First-principles data

According to DFT-HSE06, monoclinic AlIn3SnO8 (Cm, no. 8) (remark: doubtful: it includes the strain energy of another functional's geometry) has an In4SnO8–Al4SnO8 mixing energy (C2/m endmembers as reference) of 6.395 meV per atom.